Within GGA-PBEsol, A15 Nb3Sn (space group Pm-3n) (+1.5% biaxial strain in the (001) plane, other dimensions held) (remark: doubtful) is found to have an E(ε) − E(0) of 7.190 meV atom⁻¹. CdCl₂ (space group R3̄m) (+0.8% strain applied along the [112̄0] axis) was studied in PBE+D3(BJ), where its E(ε) − E(0) equals 0.130 meV atom⁻¹ and its tension-positive uniaxial stress equals 0.332 GPa. L12 Ni₃Ge (space group Pm3̄m) (+1.6% strain applied along the [111] axis) was studied in MACE-MPA-0 (machine-learned potential), where its E(ε) − E(0) equals 2.365 meV atom⁻¹ and its tension-positive uniaxial stress equals 4.108 GPa. Cu (-0.75% (001) biaxial strain) was studied in ADP (force field), where its E(ε) − E(0) equals 0.501 meV atom⁻¹ and its average in-plane stress (tensile positive) equals -0.924 GPa. Within BKS (force field), beta-cristobalite SiO₂ (space group I4̄2d) (-3% (110) biaxial strain) is found to have an E(ε) − E(0) of 6.285 meV atom⁻¹ and an average in-plane stress (tensile positive) of -1.903 GPa. 2H-SiC (-1.6% (112̄0) biaxial strain) was studied in PBE+D4, where its E(ε) − E(0) equals 9.467 meV atom⁻¹ and its average in-plane stress (tensile positive) equals -9.231 GPa. MgZnO2 (space group P-6m2) (-1% biaxial strain in the (0001) plane) was studied in rigid-ion Morse (force field), where its E(ε) − E(0) equals 2.045 meV atom⁻¹ and its average in-plane stress (tensile positive) equals -3.059 GPa. Within PET-MAD-S 1.6+D3(BJ) (machine-learned potential), B1 SrTe (-2% strain applied along the [001] axis) is found to have an E(ε) − E(0) of 4.181 meV atom⁻¹ and a tension-positive uniaxial stress of -1.921 GPa. InP (-0.5% strain applied along the [111] axis) was studied in PBE+D3(BJ), where its E(ε) − E(0) equals 0.226 meV atom⁻¹ and its tension-positive uniaxial stress equals -0.530 GPa. anatase TiO₂ (+3% (110) biaxial strain) was studied in Buckingham (force field), where its E(ε) − E(0) equals 12.33 meV atom⁻¹ and its average in-plane stress (tensile positive) equals 5.697 GPa. Within PBEsol+SOC, AlBPSb (space group P3m1) (+2.4% [0001] uniaxial strain, lateral dimensions fixed) is found to have an E(ε) − E(0) of 7.346 meV atom⁻¹ and a tension-positive uniaxial stress of 4.982 GPa. hcp Hf (space group P6₃/mmc) (-1% (0001) biaxial strain) was studied in PET-OMat-S (machine-learned potential), where its E(ε) − E(0) equals 2.824 meV atom⁻¹ and its average in-plane stress (tensile positive) equals -2.046 GPa. Within PW91, cubic ZnS (-2.4% [111] uniaxial strain, lateral dimensions fixed) is found to have an E(ε) − E(0) of 5.018 meV atom⁻¹ and a tension-positive uniaxial stress of -3.304 GPa. Within PET-OMAD-S (machine-learned potential), w-BN (space group P63mc) (+0.75% shear strain between [11-20] and [0001]) is found to have an E(ε) − E(0) of 0.311 meV atom⁻¹ and a stress in shear of 2.308 GPa. B₂NP (space group P4̄m2) (+1% strain applied along the [001] axis) was studied in GFN1-xTB (tight binding), where its E(ε) − E(0) equals 1.084 meV atom⁻¹ and its tension-positive uniaxial stress equals 3.925 GPa. Within PET-MAD-S 1.6+D3(BJ) (machine-learned potential), brucite-type H₂CdO₂ (-2.4% equibiaxial strain in (0001), other strain components zero) is found to have an E(ε) − E(0) of 6.425 meV atom⁻¹ and an average in-plane stress (tensile positive) of -4.595 GPa.